A Cd atom occupying a Co lattice site (Cd_Co) in B20 CoSi was studied in r2SCAN meta-GGA (remark: not checked against measurements), where its P_min, lowest principal value of the elastic dipole tensor P_ij (P > 0 for expansion) equals 16.9 eV, its P_2, elastic dipole tensor eigenvalue with P_1 ≤ P_2 ≤ P_3 (positive for expansion) equals 16.9 eV and its maximum eigenvalue of the elastic dipole tensor P_ij (positive = expansive) equals 22.0 eV. gaseous Si(SiCl3)Cl (name: chloro(trichlorosilyl)silicon) was studied in ωB97M-V//ωB97X-D3(BJ), where its spin multiplicity of the ground state equals 1. Within r2SCAN meta-GGA, the vacancy-F pair (v_Ga–F_i) in hexagonal GaN (charge -2) (remark: such values missed their lab check) is found to have a N 1s XPS binding energy shift from the pristine host (initial-state approximation, one atom 1.5 Å away from the defect center) of 1.26 eV, an initial-state N 1s core-level binding-energy shift relative to the perfect crystal, averaged over 3 atoms 2.6 Å from the defect center of -2.33 eV, a N 1s XPS binding energy shift from the pristine host (initial-state approximation, one atom 3.2 Å away from the defect center) of -0.60 eV and an initial-state N 1s core-level binding-energy shift relative to the perfect crystal, averaged over 2 atoms 3.3 Å from the defect center of -0.52 eV. Within r2SCAN meta-GGA, a freestanding 0.72 nm (100) film of AlNi (Pm-3m) (5 atomic layers, both faces Al-terminated, with 6.1 H atoms/nm² adsorbed in an ordered layer on the top face, 300 K, current along [011]) (remark: not checked against measurements) is found to have a G_ball/W of 7.52 G₀/nm, a ballistic conductance normalised to cross-sectional area of 0.814 ×10¹⁵ S/m², a ballistic conductance per unit area relative to bulk of 0.792 and an electrical conductivity normalized to the bulk value for the same constant relaxation time of 0.862. The jump of one solute Ti atom into a neighboring Nb vacancy in Nb (Im-3m) (2.86 Å jump with fractional vector 0.5, 0.5, 0.5) was studied in DFT (PBEsol) (remark: not checked against measurements), where its migration barrier equals 0.52 eV. Within r2SCAN meta-GGA, lanthanum-doped wurtzite AlN (8.33% of cation sites) ((0001) film at -3% biaxial strain, one quasi-random Al44La4N48 cell) (remark: not checked against measurements) is found to have a lattice parameter a of 3.088 Å and a lattice parameter c of 5.176 Å. V_O defect in amorphous In-Zn oxide, In/Zn = 1/3 (153-atom sample no. 6) was studied in HSE06 (relaxed in HSE06) + transition-state theory with r2SCAN prefactors (remark: a learned potential made the glass; not checked against measurements; corrected for the glass's own relaxation), where its activation energy of the defect's diffusivity at charge +2, 100 to 400 °C equals 1.40 eV and its log₁₀(D₀ / cm² s⁻¹) for charge state +2, 100–400 °C equals -0.3. A Ga atom (bonded to 4 O; 3.29 Å from the defect) at interstitial H (charge -1; as H on metal; nearest metals Ga at 1.6 Å, Zn at 2.4 Å, Ga at 3.3 Å, Zn at 3.4 Å and Zn at 3.5 Å) in amorphous InGaZnO4 of low density (4.75 g/cm³) was studied in r2SCAN meta-GGA (remark: such values missed their lab check; a learned potential made the glass; usually not the lowest form at this charge), where its ⁷¹Ga quadrupole coupling C_Q (eQV_zz/h) equals -18.3 MHz and its η_Q equals 0.63. An O atom (bonded to 2 In and 1 Zn; to 2 In and 2 Zn without the defect; 2.97 Å from the defect) at interstitial H (charge +1; as a hydroxyl; nearest metals Zn at 2.3 Å, Ga at 2.5 Å, Zn at 2.5 Å, In at 2.6 Å and Zn at 2.9 Å) in amorphous In-Ga-Zn oxide (In:Ga:Zn = 1:1:4) was studied in HSE06 on r2SCAN geometries (remark: such values missed their lab check; a learned potential made the glass; includes a lasting rearrangement of the glass), where its ¹⁷O C_Q equals -3.20 MHz. Within r2SCAN + T-matrix and Boltzmann transport, interstitial O in wurtzite AlN (P63mc) (neutral, averaged over directions) (remark: this method missed its lab check) is found to have a κ_L at room temperature with 1 × 10¹⁷ defects/cm³ of 344 W/(m·K), a k_L (300 K, defect conc. 1e18 cm⁻³) of 340 W/(m·K), a lattice heat conductivity for 1 × 10¹⁹ defects per cubic centimeter at room temperature of 306 W/(m·K), a lattice thermal conductivity (LTC) with 1 × 10^20 defects/cm^3 at room temperature of 192 W/(m·K) and a phonon heat conductivity for 1 × 10²¹ defects per cubic centimeter at room temperature of 75.7 W/(m·K). Within HSE06-D3(BJ)//r2SCAN+rVV10 with a ωB97M-V cluster correction, the etch step (*O)3Si(OH) + HCl(g) → (*O)3SiCl + H2O(g) (HCl replacing OH) on amorphous SiO2 with 1.4 × 10¹⁴ free OH groups/cm² (at the Si that starts bonded to O at 1.62, O at 1.63, O at 1.65 and O at 1.66 Å, whose 1.62 Å bond breaks, 1.45 nm² cell) (remark: not checked against measurements; one patch of a glass that a learned potential made; one site of one small amorphous model; the surface is metastable, as it has a lower form) is found to have an initial-state adsorption energy E_ad (negative for binding) of -0.36 eV, a ΔE (separated reactants → separated products) of 0.13 eV, a final-state energy relative to the separated reactants (products still adsorbed) of 0.07 eV and a desorption energy E_des of the volatile product of 0.06 eV. Within rev-vdW-DF2, CHOH adsorbed on the Co/Si termination of CoSi2(110) is found to have a Bader charge on the adsorbate (net) of -1.04 e, a ΔΦ upon adsorption (1 adsorbate per 1.21 nm²) of 0.11 eV and a largest harmonic frequency of the adsorbed species of 3471 cm⁻¹. Within rev-vdW-DF2, the surface ring cyclo[CCH2CHCHCHCHCHCH] on Si-terminated PtSi(011) (in the setting with b < a < c) is found to have a Bader charge on the adsorbate (net) of -1.18 e, a ΔΦ upon adsorption (1 adsorbate per 1.58 nm²) of -0.45 eV and a largest harmonic frequency of the adsorbed species of 3050 cm⁻¹. Within r2SCAN meta-GGA, Si (Fd-3m) doped with 1.85 at.% substitutional C (9.2×10²⁰ cm⁻³) (periodic array of neutral dopants, at the undoped r2SCAN lattice, no spin-orbit coupling) (remark: not checked against measurements) is found to have a conduction-band velocity normalised to the undoped value, after correction for supercell folding, at the energy to which one electron per dopant would fill the band of 0.95, a retained spectral weight (unfolded conduction band, at the level for 1 electron/dopant) of 92 %, a C-projected weight of the conduction band at the E_F expected for one electron per dopant of 3.1 % and a host CB weight on the substitution site before doping (at E_F for one electron per dopant) of 1.9 %. the first transition state in the aqueous cleavage of the Zr-O bond of Zr(OH)2F-OZr(OH)3 (a cluster model of ZrO2) by HCl (3 further explicit waters, etchant at 1 mol/L, its parts already together, a path on which the metal first binds the new group; at this point: Zr-Cl forms) was studied in B3LYP-D4/C-PCM, where its interatomic distance r(Zr-O) for the bond to the departing group equals 2.133 Å, its magnitude of the imaginary vibrational frequency equals 77 cm⁻¹, its r(Zr–Cl, forming) equals 3.330 Å and its angle of the bond being formed to the leaving-group bond equals 70 deg. Ir3Lu2Si5 (Ibam) (r2SCAN structure, axes c < a < b) was studied in LAK + Boltzmann transport with a constant mean free path (remark: the same calculation in r2SCAN missed its lab check), where its ordinary Hall coefficient for B ∥ a and ω_cτ ≪ 1 at 295 K (R_H < 0 for electrons) equals 8.17 ×10⁻¹⁰ m³/C, its weak-field ordinary Hall coefficient at 295 K with the magnetic field along the b axis equals -0.603 ×10⁻¹⁰ m³/C, its ordinary Hall resistivity per unit field ρ_H/B at 295 K for weak B along c (negative for electron-like conduction) equals 4.10 ×10⁻¹⁰ m³/C and its low-field ordinary Hall constant at 295 K, averaged over field directions (positive if hole-like) equals 3.89 ×10⁻¹⁰ m³/C.